DFT results

Compound  Space group  System  Theory  Remark  Result
hexagonal HfMo2  P63/mmc  r2SCAN structure  PBEsol + Boltzmann transport with a constant relaxation time  the same calculation in r2SCAN missed its lab check on Hall coefficients for a constant mean free path  normal Hall coefficient at 295 K (low field along a, negative for n-type conduction) -0.295 ×10⁻¹⁰ m³/C; ordinary part of the weak-field Hall coefficient at 295 K for H//c (RH < 0 if electron-like) 5.31 ×10⁻¹⁰ m³/C; orientation-averaged normal Hall coefficient at 295 K (low field, negative for n-type conduction) 1.57 ×10⁻¹⁰ m³/C
pseudomorphic Ti film on monolayer MoS2  -  -  rev-vdW-DF2  the same calculation in r2SCAN+rVV10 missed its lab check on wetting  differential formation energy per atom of monolayer 1, unstrained bulk metal reference (wetting if negative) 0.71 eV; formation energy per atom of monolayer 2 relative to the unstrained bulk metal -0.04 eV; formation energy per atom of monolayer 3 relative to the unstrained bulk metal 0.13 eV; excess surface energy of the monolayer-covered substrate over the bare substrate, bulk-metal reference 1.31 J m-2; adsorption energy per atom of the first monolayer, free-atom reference (positive = exothermic) 4.67 eV
bare Rh(111)  -  surface Rh atom (bonded to 9 Rh, and to Cl of the adsorbate; level with the adsorbate-free surface's top heavy atom; one of 3 alike) beside adsorbed atomic Cl, coverage 1.01 per nm²  PBEsol ΔSCF on r2SCAN+rVV10 geometries  -  Rh 3d5/2 core-electron binding energy (CEBE) from EF on a scale anchored to one measured line 306.89 eV; XPS chemical shift of Rh 3d5/2 from the substrate component -0.33 eV
a Si dangling bond (backed by two Ge and one O) with added Cl near the interface of HfO2/SiO2 on Si0.75Ge0.25(001) strained to Si  -  0.4 Å into the Si0.75Ge0.25 from interface 4, the lower (001) face of Si0.75Ge0.25 against SiO2  HSE06  one site in one model; the site was built around H, so may be tight; a lower structure may be missing; not checked against measurements  E_pass (vs. Cl2 molecules, EF at Si0.75Ge0.25 midgap, exothermic if negative) -3.05 eV; passivation reaction energy (negative if exothermic) from HCl, releasing 1/2 H2 (Fermi level at mid-gap of Si0.75Ge0.25) -2.07 eV
wurtzite GaN:Be (12.5% of cation sites) with compensating N vacancies (4.17% of N sites)  -  stress-free, one quasi-random Ga42Be6N46 cell, uniform polarization reversal through the layered hexagonal structure  r2SCAN+rVV10  this method missed its lab check; real films switch at far lower fields  forward-switching intrinsic Ec, from the steepest gradient of the energy–polarization path 42.5 MV/cm; backward intrinsic coercive field (maximum-slope estimate from the switching path) 39.6 MV/cm
amorphous Si3N4 with surface densities of 4.3 NH2 and 4.3 NH per nm²  -  WCl5 adsorbed, 1.16 nm² cell, gas at 10 Pa  transition-state theory on optB88-vdW//r2SCAN+rVV10  not checked against measurements; includes a surface proton's move; one patch of a glass that a learned potential made; the slab has a lower form  log10 of the equilibrium fractional coverage by the intact molecule at 250 °C, ignoring reactions 0.0
monoclinic HfZrO4 (HZO)  Pc  N substitutional on O, polar orthorhombic phase, Hf and Zr in alternate (001) planes, charge +2, spin 1/2, on the O site with 2 Hf and 1 Zr at a mean 2.11 Å, about C1 symmetry, nucleus: Hf with 6 O at 1.99 to 2.29 Å and 1 N at 2.10 Å, 2.1 Å from the atom with the most spin  DD-PBE0 on HSE06 geometries  -  net unpaired spin inside the atomic Voronoi polyhedron 0.001 electrons
decomposition of adsorbed CH3C to adsorbed CH3 and adsorbed atomic carbon on the Mo(321) surface  -  -  RPBE//rev-vdW-DF2  -  activation barrier relative to the adsorbed reactant 1.03 eV
m-hafnium oxide  -  pair made of a C substitutional on O and a H interstitial, in its lowest form at each charge  r2SCAN  not checked against measurements  minimum principal component of the elastic dipole tensor, charge state -1, Fermi level at the valence band maximum (positive for expansion) 5.2 eV; middle eigenvalue of the elastic dipole tensor, charge state -1, EF at the valence band maximum (positive for lattice expansion) 8.1 eV; most positive principal value of the elastic dipole tensor for charge state -1, Fermi level pinned at the VBM (positive for an expansive defect) 12.1 eV
gas-phase ligand exchange Si(CH3)3(N(CH3)2) + Al(CH3)3 → Si(CH3)4 + Al(N(CH3)2)(CH3)2  -  -  PW6B95-D3(BJ)//ωB97X-D3(BJ)  not checked against measurements  H(products) − H(reactants) at 298 K -43.4 kJ/mol
amorphous InGaZnO4 with a low mass density of 5.53 g cm⁻³  -  O atom (bonded to 2 In and 1 Ga; 3.19 Å from the defect) at an O vacancy holding one H (charge +1; as H on metal; the missing O was bonded to 2 In, 1 Ga and 1 Zn; nearest metals Ga at 1.8 Å, In at 2.2 Å, In at 2.6 Å, Zn at 3.6 Å and Zn at 3.7 Å)  r2SCAN  not checked against measurements; a learned potential made the glass; includes a lasting rearrangement of the glass; without the cell's charged background, about 0.2 eV higher per unit of positive charge; with the core hole its sign may differ  initial-state ΔBE(O 1s) vs. the O mean in the defect-free film -0.05 eV; change in the atom's initial-state O 1s binding energy on introducing the defect 0.06 eV
Re(0001) with 3.8 F/nm² on the terrace  -  etch step *ReF + *F → ReF2(g) (the Re is an adatom, and takes F from the terrace), 1.05 nm² cell  RPBE//r2SCAN+rVV10  not checked against measurements; the open-shell product is less sure  energy change of reaction through to fully separated products 4.14 eV; desorption energy of the volatile product 4.52 eV; desorption energy of the gaseous product relative to its most stable adsorbed state found 4.60 eV